In the lab, PrScO3 (Pnma) shows a density of 5.965 g/cm³ (perovskite, from unit-cell volume). PrScO<sub>3</sub> (praseodymium scandate) (Pnma) was studied in r²SCAN (remark: 4f levels left out), where its E_above_hull equals 0.0 meV atom⁻¹ and its mass per unit volume equals 5.91 g/cc.